Computed values

1. InGaZnO4 (P2/m), vacancy on the oxygen sublattice adjacent to a vacancy on the oxygen sublattice, no cation disorder, O site with first shell of 2 Ga + 2 Zn at mean distance 1.99 Å and O site with first shell of 2 Ga + 2 Zn at mean distance 1.99 Å, net spin moment 1 μB in charge state +1 and 0 μB in charge state 0, charge state +1 being a metastable configuration: HSE (remark: one charge is never the lowest (negative U); such barriers missed their lab check, and real ones can be far lower) classical capture barrier from the configuration-coordinate curves (electron capture at charge +1) 0.02 eV, Marcus capture barrier (electron capture at charge +1) 0.02 eV, classical capture barrier from the configuration-coordinate curves (hole capture at charge 0) 0.43 eV, Marcus capture barrier (hole capture at charge 0) 0.34 eV